## ZnIn2Te3Se (P1), In vacancy, site 1a at 0.48 0.52 1.0
hybrid DFT (HSE06) results
ε(+1/-1) − Ev: 0.57 eV
Ec − ε(+1/-1): 1.08 eV
ε(-1/-2) − Ev: 1.04 eV
Ec − ε(-1/-2): 0.61 eV
ε(-2/-3) − Ev: 1.37 eV
Ec − ε(-2/-3): 0.27 eV

## C-type Sc2O3, (Va_{O} + Va_{O}) complex
hybrid DFT (HSE06) results
ε(+1/0) − Ev: 4.41 eV
Ec − ε(+1/0): 1.29 eV
ε(0/-1) − Ev: 5.26 eV
Ec − ε(0/-1): 0.43 eV

## hafnium zirconium oxide (HfZrO4) (P-1, triclinic), point defect Al_{Zr}
hybrid DFT (HSE06) results
ε(+1/-1) − Ev: 1.25 eV
Ec − ε(+1/-1): 4.18 eV

## magnesium mercury zinc selenide (Mg2HgZnSe4) (I-42m, tetragonal), point defect Fe_{Mg}
r2SCAN+rVV10 with HSE06 band edges results
ε(+1/0) − Ev: 1.06 eV
Ec − ε(+1/0): 1.07 eV